- SrN$_{6}$ (Fddd, #70): DFT (r2SCAN) elastic shear modulus 19 GPa, Young's modulus E 50 GPa
- BiGa$_{2}$P (I$\bar{4}$2d, #122): r2SCAN+rVV10 volume 25 Å^3/atom
- Pb$_{3}$CuHf$_{5}$ (P6$_{3}$/mcm, #193): DFT (r2SCAN) calculated bandgap 0.0 eV
- Ga$_{2}$CuAsTe$_{2}$ (I$\bar{4}$m2, #119): hybrid DFT (HSE06) volume 26 Å^3/atom
- WV (Pm$\bar{3}$m, #221): DFT (r2SCAN) E$_{f}$ -0.1 eV atom⁻¹
- NiCu$_{2}$TeO$_{6}$ (I2$_{1}$2$_{1}$2$_{1}$, #24): r2SCAN+U Λ$_{50}$ (r2SCAN+U phonon BTE, 300 K) 16.0 nm, four-phonon scattering fraction for heat-carrying modes at 300 K from the Boltzmann transport equation with r2SCAN+U 17.8 %
- beta-AlNaO$_{2}$: DFT (r2SCAN) BTE-calculated LTC along the a axis at 300 K using r2SCAN 7.52 W/(m·K), κ$_{ph}$(300 K) parallel to b from the Peierls–Boltzmann equation at the r²SCAN level 10.76 W/(m·K), c-axis lattice thermal conductivity at 300 K from the Boltzmann transport equation with r2SCAN 8.72 W/(m·K), phonon mean free path at 50% cumulative lattice thermal conductivity at 300 K (BTE, r2SCAN) 57.5 nm, isotropic average of the lattice thermal conductivity tensor at 300 K without isotopic disorder (phonon Boltzmann equation, r2SCAN meta-GGA) 9.02 W/(m·K), τ$_{4ph}$⁻¹/τ$_{tot}$⁻¹ for heat-carrying modes (r2SCAN-BTE, T = 300 K) 8.0 %
- arsenopyrite-type RuSbTe: DFT (r2SCAN) volume 22 Å^3/atom